formula & space group & method & remark & formation energy referenced to the I4/mmm phases of Li$_{2}$Bi$_{2}$ZrO$_{4}$Se$_{2}$ and Ag$_{2}$Bi$_{2}$ZrO$_{4}$Se$_{2}$ [meV per atom] \\
\hline
AgBi$_{4}$Li$_{3}$O$_{8}$Se$_{4}$Zr$_{2}$ & C222, No. 21 & MACE-MPA-0 (machine-learned potential) & doubtful: the cell and its end members may not have kept one structure & -1.910 \\